Calculated properties

| Formula | Space group | System | Method | Remark | Result |
|---|---|---|---|---|---|
| rutile (titania) | - | Mg dopant on a Ti site adjacent to a F dopant on an O site, q = 0, S = 1/2, approximately C1 symmetry | PBEsol on HSE06 geometries | this charge is never the stable one | integrated spin density summed over all F sites 0.00 electrons; integrated spin density summed over all Mg sites 0.00 electrons; integrated spin density summed over all O sites 1.09 electrons; integrated spin density summed over all Ti sites -0.09 electrons |
| cubic Y2O3 | Ia-3 | F on O's site next to N on O's site, charge -1, spin 1/2, about C1 symmetry | PBEsol on HSE06 geometries | this charge is never the stable one | integrated spin density summed over all F sites 0.09 electrons; integrated spin density summed over all N sites 0.00 electrons; integrated spin density summed over all O sites 0.36 electrons; integrated spin density summed over all Y sites 0.56 electrons |
| wurtzite GaN | P63mc | F on N's site next to Mn on Ga's site, charge -1, spin 5/2, about C1 symmetry | HSE06 | - | integrated spin density summed over all F sites 0.06 electrons; integrated spin density summed over all Ga sites 0.12 electrons; integrated spin density summed over all Mn sites 4.57 electrons; integrated spin density summed over all N sites 0.25 electrons |
| monoclinic ZrO2 | P21/c | Ge on Zr's site next to interstitial F, charge 0, spin 1/2, about C1 symmetry | r²SCAN on HSE06 geometries | a lower, rearranged state exists | integrated spin density summed over all F sites 0.00 electrons; integrated spin density summed over all Ge sites 0.00 electrons; integrated spin density summed over all O sites 1.03 electrons; integrated spin density summed over all Zr sites -0.03 electrons |